Calculated properties

When the (110) facet of TiZnO3 (space group Cmc2_1) (11.8 Å thick) is calculated with OFR2 (remark: doubtful: it includes the strain energy of another functional's geometry), the surface energy is 1.1 J/m².
When C_B in Co6Ta2B (space group Fm-3m) (1 in every 4 substituted) is calculated with r²SCAN+rVV10 (remark: doubtful: the average over energy may be far from the value at the Fermi level itself, and can even change the other way), the spin polarisation near the Fermi level is -27.47 %.
When the (100) facet of V2O3 (space group C2/m) (14.9 Å thick) is calculated with GGA-PBEsol, the E_vac − E_F is 5.1 eV. When V2O3 (R-3c) is measured, the work function is 4.9 eV (photoemission spectroscopy).
When the (110) facet of CuRh8 (space group I4/mmm) (5.6 Å thick) is calculated with HSE, the N(E) within ~0.2 eV of E_F is 0.696 states/eV per atom.
We ran HSE on the (110) facet of MoZrO4 (space group I4_1/amd) (5.3 Å thick) and found that its maximum atom-resolved spin moment is 1.441 Bohr magnetons.
When Te_Se× (next to 3 Zr) in TiZrSe2Te2 (space group P3m1) (24-site supercell, all Δμ = 0 relative to the elemental phases) is calculated with LDA (remark: doubtful: it includes the strain energy of another functional's geometry), the ΔE_f is 0.8 eV.
When v_Fe× (site 2 of 2) in Fe8V4Y (space group I4/mmm) (simulation box of 26 atoms) is calculated with GGA-PBEsol (remark: doubtful), the N(E) within ~0.4 eV of E_F is 1.230 states/eV per atom, the spin polarisation near the Fermi level is -3.40 %, the cell spin magnetic moment is 13.19 Bohr magnetons and the maximum atom-resolved spin moment is 1.443 Bohr magnetons.
When the (10-10) facet of Ga6YCa2 (space group P6/mmm) (19.0 Å thick) is calculated with HSE12s, the theoretical bandgap is 0.0 eV.
When the (100) facet of CuFeZr3 (space group C2/m) (7.8 Å thick) is calculated with GGA-PBEsol, the E_vac − E_F is 3.0 eV.
We ran r²SCAN on Pb substituting for Sb in Cu5Sb (space group C2/m) (1 in 6) and found that its N(E) within ~0.4 eV of E_F is 0.263 states/eV per atom.
We ran r²SCAN+rVV10 on a vanadium atom occupying a Nb lattice site in MoNb2Hf (space group P4/mmm) (1 in every 16 substituted) and found that its N(E) within ~0.4 eV of E_F is 1.117 states/eV per atom.
When the (010) facet of SnRh6Mg5 (space group Cmmm) (6.6 Å thick) is calculated with r²SCAN, the E_vac − E_F is 4.3 eV.